First-principles data

- diffusion of O atoms along the Σ5 (310) symmetric tilt grain boundary ([001] tilt axis) in bcc Ta: r2SCAN (remark: this method missed its lab check) energy change on segregation from the lowest-energy site in bulk Ta (negative if energetically favourable) -0.44 eV